{"compound": "tetragonal VNbTa₂N₄", "space_group": "P4mm", "method": "PBEsol+DMFT", "remark": "not the ground state", "largest lasting moment of a d shell in the paramagnet [μB]": 0.947, "largest instantaneous moment of a d shell [μB]": 1.942, "mass enhancement of the quasiparticles": 1.710}